DFT results

Task: estimate the a collision-limit estimate on ωB97M-V//PBE0-D3(BJ) with Lindemann falloff result for the gas-phase reaction HfCpCl3 → HfCl3 + Cp (remark: not checked against measurements).
Answer: log10 of an upper bound on the rate constant in s⁻¹ (300 °C, in 100 Pa of N2) -18.9

Task: estimate the TASK on r2SCAN geometries result for InGaZnO₄:Hf (R3m) at a doping concentration of 4.9×10²⁰ cm⁻³ (4% of Ga replaced) (non-SOC calculation, crystal with distinct Ga and Zn layers, ordered array of charge-neutral dopants, undoped lattice constants from r2SCAN) (remark: the same calculation in HSE06 missed its lab check).
Answer: optical effective mass along c (undoped host with as many electrons in rigid bands) 0.376 m_e and optical effective mass perpendicular to c (undoped host with as many electrons in rigid bands) 0.366 m_e

Task: estimate the DFT (r2SCAN) result for Ge in Fd-3m (in biaxial tension in (100), equal strains in the plane, free along its normal).
Answer: strain normal to the plane (at 12% biaxial strain) -9.8 %, strain normal to the plane (at 14% biaxial strain) -12.3 %, strain normal to the plane (at 16% biaxial strain) -15.5 %, strain normal to the plane (at 17.3% biaxial strain) -17.7 %, strain normal to the plane (at 18% biaxial strain) -18.9 % and strain normal to the plane (at 19% biaxial strain) -21.6 %

Task: estimate the optB88-vdW//rev-vdW-DF2 result for the reaction Ru(PhEt)* + O* → Ru(cyclo[C(CHCH3)CHCHCHCHCH])* + OH* on Ru(10-11) (PhEt: ethylbenzene) (remark: this method puts whole depositions too far uphill).
Answer: reaction energy (each species adsorbed separately) -0.07 eV

Task: estimate the LAK on r2SCAN geometries result for an O atom (neighbours Ga at 1.87 Å (which has 5 O), Zn at 1.91 Å (4 O), In at 2.05 Å (5 O); 2.52 Å from the defect) at interstitial H (charge 0; as H on metal; nearest metals Zn at 1.8 Å, Ga at 2.7 Å, Zn at 2.8 Å, Ga at 3.1 Å and Ga at 3.2 Å) in a-InGaZnO₄ cooled at a rate of 3 × 10¹² K/s (remark: a learned potential made the glass; this form is never the stable one in HSE06).
Answer: isotropic ¹⁷O hyperfine coupling -29.3 MHz, principal ¹⁷O hyperfine value (smallest in size) -18.6 MHz, principal ¹⁷O hyperfine value (middle in size) -19.2 MHz and principal ¹⁷O hyperfine value (largest in size) -50.2 MHz

Task: estimate the HSE06 on r2SCAN+rVV10 geometries result for antipolar orthorhombic (Pbca) HfO2 with Zr on 25% of the cation sites, with the dopants filling adjacent cation planes in turn, normal to the polar phase's c axis (Hf₂₄Zr₈O₆₄ supercell, cell shape and volume relaxed to zero stress).
Answer: theoretical band gap (counting any defect levels) 5.72 eV

Task: estimate the HSE06 on r2SCAN geometries result for an O atom (bonded to 4 In at 2.09 to 2.48 Å) in amorphous InGaZnO_x (In/Ga/Zn molar ratio 3/1/1) (defect-free, melt-quenched sample 4) (remark: such values missed their lab check; a learned potential made the glass).
Answer: quadrupole coupling C_Q of ¹⁷O -2.94 MHz

Task: estimate the DFT (LDA) result for wz-Al₀.₇₅Sc₀.₂₅N with a cation-site La concentration of 4.17% (σ = 0, Al₃₄Sc₁₂La₂N₄₈ SQS (one configuration), homogeneous P reversal, wurtzite → h-BN-like → inverted wurtzite) (remark: not checked against measurements).
Answer: switching barrier 128.5 meV per formula unit, energy of the reversed state relative to the start, with the dopants left in place 11.7 meV per formula unit and spontaneous polarization (half the charge switched along c) 114.8 μC/cm²

Task: estimate the hybrid DFT (HSE06) result for F replacing O in the Mo(110) / a-SiO₂ / Mo(110) stack with 1.8 O atoms per nm² in excess (in amorphous SiO₂, 4.6 Å from the outermost electrode layer at interface 1, site with 2 Si nearest neighbours, areal density 8.9×10¹³ cm⁻²) (remark: one site in one model; includes another atom's leaving its site; includes a wider rearrangement of the stack; not checked against measurements).
Answer: formation energy at the electrode's Fermi level (against F2 molecules and O2 molecules) 0.29 eV

Q: What does transition-state theory with Eckart tunneling on PBE0-D3(BJ)//ωB97X-D3(BJ) give for the AlH(CH₂)(CH₃) + H₂O abstraction channel of the gas-phase AlH(CH₃)₂ + OH reaction (remark: in ωB97M-V at 300 °C it's limited by collisions, so only an upper bound; overstated, as the saddle lies below the reactants; the pair may be trapped as a complex)?
A: The log10 of the rate constant in cm³ molecule⁻¹ s⁻¹ (100 °C, high-pressure limit) is -9.2, the log10 of the rate constant in cm³ molecule⁻¹ s⁻¹ (200 °C, high-pressure limit) is -9.2, the log10 of the rate constant in cm³ molecule⁻¹ s⁻¹ (300 °C, high-pressure limit) is -9.1 and the log10 of the rate constant in cm³ molecule⁻¹ s⁻¹ (400 °C, high-pressure limit) is -9.1.

Q: What does optB88-vdW on rev-vdW-DF2 geometries give for an ordered monolayer of the amine C10H6F17N (R-NH2 → RNH2*, R = 1H,1H,2H,2H-perfluorodecyl) on bare Cu(111) surface (remark: not checked against measurements; a small difference, which magnifies errors)?
A: The reaction energy per added molecule (on going from 2.60 to 3.04 per nm², negative if favourable) is -2.6 eV and the reaction energy per added molecule (on going from 3.04 to 3.64 per nm², negative if favourable) is -1.1 eV.

Task: estimate the PBEsol on HSE06 geometries result for an Oᵢ center in bixbyite indium sesquioxide (charge +1, spin 1/2, about C1 symmetry, nucleus: In with 5 O at 2.07 to 2.20 Å, 2.92 Å from the atom with the most spin) (remark: the isotropic part lacks core polarization).
Answer: isotropic ¹¹⁵In hyperfine coupling a 0.40 MHz and axial ¹¹⁵In hyperfine coupling b (A∥ = a + 2b) 2.25 MHz

Q: What does DFT (r2SCAN) give for a freestanding 1.84-nm-thick (110)-oriented thin film of copper dialuminide in I4/mcm (ordered oxygen adsorption at 4.9 atoms/nm² on the upper face of a slab of 17 atomic planes, each side ending in Al initially 1.35 Å from the Al plane beneath, conduction along [001] at 300 K) (remark: not checked against measurements)?
A: The ballistic conductance per width (Fermi level shifted by -0.2 eV) is 14.8 G₀/nm, the ballistic conductance per width (Fermi level shifted by -0.1 eV) is 14.7 G₀/nm, the ballistic conductance per width (Fermi level shifted by +0.1 eV) is 15.3 G₀/nm and the ballistic conductance per width (Fermi level shifted by +0.2 eV) is 15.7 G₀/nm.

Task: estimate the ωB97M-V//ωB97X-D3(BJ) result for the gas-phase dissociative ionization e⁻ + InMe(OH2) → In(OH2)⁺ + CH3 + 2 e⁻ (remark: not checked against measurements).
Answer: thermochemical threshold energy at 0 K 7.36 eV

Q: What does DFT (r2SCAN) give for Pd/Si-terminated Fe2P-type Pd2Si(0001) under a thin melt-quenched Al2O3 layer (layer of 52 atoms per nm², mean of 2 samples, cut with its top layer 1.75 Å above the next (Pd/Si) layer, termination variant 1, 145 Å² surface cell) (remark: not checked against measurements; a learned potential made the layer)?
A: The fraction of reflected electrons that keep their in-plane wavevector is 0.52 and the fraction of electrons reflected into another band is 0.41.

Task: estimate the r2SCAN with semicore states result for a Zn atom (bonded to 4 O at 1.90 to 2.03 Å) in amorphous InGaZnO_x (In/Ga/Zn molar ratio 5/1/6) (defect-free, melt-quenched sample 3) (remark: such values missed their lab check; a learned potential made the glass).
Answer: quadrupole coupling C_Q of ⁶⁷Zn -20.2 MHz

Task: estimate the PBE0-D3(BJ) result for gaseous BHMe2.
Answer: dipole moment 0.44 D, HOMO energy -8.64 eV, theoretical HOMO-LUMO gap 8.03 eV, zero-point energy 221.5 kJ/mol, standard entropy at 298 K 289 J/(mol K) and harmonic wavenumber of the strongest infrared band 1331 cm-1

Task: estimate the a collision-limit estimate on r2SCAN-D4//PBE0-D3(BJ) result for the gas-phase reaction Bi(NH2)3 → Bi(NH2)2 + NH2 (remark: not checked against measurements).
Answer: log10 of an upper bound on the high-pressure rate constant in s⁻¹ (200 °C) -7.0, log10 of an upper bound on the high-pressure rate constant in s⁻¹ (300 °C) -2.5 and log10 of an upper bound on the high-pressure rate constant in s⁻¹ (400 °C) 0.5

Task: estimate the r2SCAN+rVV10 with HSE06 band edges result for a Re_In center in zinc-blende indium(III) phosphide (remark: spin-orbit coupling matters here, and is left out; less sure for a partly filled d or f shell).
Answer: transition level above valence band (+1/0) 0.55 eV and transition level below conduction band (+1/0) 0.87 eV

Q: What does rev-vdW-DF2 give for scission of chemisorbed SiH₃SiH₂ into adsorbed SiH₃ and adsorbed SiH₂ on CsCl-type RuSi(110) with Ru/Si termination (remark: not checked against measurements; a bond is so stretched that an adsorbate may be little more than its pieces)?
A: The reaction energy (each species adsorbed separately) is 0.23 eV.

Q: What does r2SCAN ΔSCF on r2SCAN+rVV10 geometries give for a surface Ir atom (bonded to 9 Ir, and to Al of the adsorbate; 1.2 Å below the adsorbate-free surface's top heavy atom) beside reacted AlHMe2 (split into CH3Al (on Ir and O), H (on Ir) and CH3 (on O)) on Ir(111) slab with a p(2×2) array of O adatoms in threefold fcc positions (¼ monolayer) (adsorbed at an areal density of 0.98/nm²) (remark: its lab check passed, but had no case like this; other products may be lower)?
A: The core-level Ir 4f7/2 binding energy (from the Fermi level, calibrated to one measured line) is 60.41 eV, the core-level Ir 4f7/2 binding-energy shift (relative to the substrate's own line) is -0.40 eV, the initial-state part of the Ir 4f7/2 shift (relative to the substrate's own line) is -0.50 eV and the final-state (screening) part of the Ir 4f7/2 shift (relative to the substrate's own line) is 0.10 eV.

Q: What does CCSD(T)//ωB97X-D3(BJ) give for the gas-phase dissociative ionization e⁻ + W(NMe2) → W + NMe2⁺ + 2 e⁻ (remark: not checked against measurements; includes a large, rough spin-orbit shift; a ground state's spin is unsure; the ion is taken intact, though it has a lower isomer)?
A: The thermochemical threshold energy at 0 K is 12.51 eV.

Q: What does DFT (r2SCAN) give for fcc-Al(111)/rs-TiN(001)/fcc-Al(111) with a 4-atomic-layer TiN film (lowest layer first, 2D unit cells matched 12:10:12, largest strain 3.7%, close-packed atomic rows parallel, two aligned leads) (remark: an idealized interface)?
A: The interlayer spacing (between the lower Al and the TiN) is 2.06 Å, the shortest Al-N distance (between the lower Al and the TiN) is 2.02 Å and the shortest Al-Ti distance (between the lower Al and the TiN) is 2.85 Å.

Q: What does r2SCAN+rVV10 give for adsorption structure of RuO₄ on unterminated cubic TaN(100), distorted (associative (non-dissociative) adsorption at 0.65 nm⁻²) (remark: partly dissociated, with a bond stretched by over 18%; the thin slab distorts; the surface is metastable, as it has a lower form; a bond of the surface opens)?
A: The shortest bond from adsorbate Ru to surface N is 2.56 Å, the shortest bond from adsorbate O to surface Ta is 1.81 Å and the largest change in Ru-O bond length on adsorption is 0.389 Å.